r²SCAN+rVV10 predicts that NaInGe2 (C2221) has a density of 5.05 g cm⁻³, an E_compound − E_competing phases of 15 meV per atom and a cohesive energy E_c of 3.13 eV/atom.
r2SCAN gives Hf₄C₃O (Pm3̄m) (face: (5 1 1)) an area-averaged γ of the equilibrium crystal shape (ECS) of 1.70 J m-2, a largest {hkl} Wulff area fraction of 100 %, an equilibrium crystal shape (ECS) flatness of 1, a degree of elongation of the equilibrium particle shape of 1, a sphericity of the Wulff shape of 0.81 and an energy of formation of a 5 nm nanocrystal of -1.308 eV/atom.
r²SCAN+rVV10 predicts that AgHg2InSe4 (Cm) has a degree of elongation of the equilibrium particle shape of 1.35, an equilibrium crystal shape (ECS) flatness of 1.04, a largest {hkl} Wulff area fraction of 22 %, an area-averaged γ of the equilibrium crystal shape (ECS) of 0.36 J m-2, an energy of formation of a 5 nm nanocrystal of -0.266 eV/atom and a sphericity of the Wulff shape of 0.94.
r2SCAN gives Ti2TcBe (P4/mmm) a V/N of 14 Å3/atom.